Simulation summary

Crystal	Symmetry	Theory	Remark	Result
tetragonal Ga6IrBa	No. 123	DFT (r2SCAN)	-	ρ_calc 7.77 g cm⁻³; decomposition energy (negative if stable) 26 meV per atom; atomisation energy per atom 3.75 eV/atom; DOS(EF) 0.35 per eV per atom
film of Cu3Au (111) on Li2CO3 (001) (zabuyelite structure)	-	r2SCAN+rVV10	this method failed a lab check: a work of adhesion's change between two substrates	ideal work of separation (W_sep) 0.420 J/m²; work of adhesion (limited to the metal's work of cohesion) 0.418 J/m²; contact angle θ 138 degrees
orthorhombic AuSn4 (110) on hexagonal CuI (10-10)	-	r2SCAN+rVV10	-	shortest interatomic distance across the interface 2.57 angstrom; dipole-induced potential shift at the interface -0.530 eV
trigonal Ni2HgS3	No. 164	DFT (r2SCAN)	-	volume 16.9 Å³ per atom